Calculated properties

| crystal | case | functional | Q_Bader(Zr), mean [e] | Q_Bader(O), mean [e] |
|---|---|---|---|---|
| monoclinic ZrO2, space group P21/c | εxx = εyy = -3% referred to the polar phase's (111) plane, this phase's own lowest-energy orientation | r2SCAN+rVV10 | 2.68 | -1.34 |